Crystal & Symmetry & Method & mh* (harmonic average over directions) [mₑ] \\
\hline
K4CuAgSbBi & Cm & r²SCAN & 1.392 \\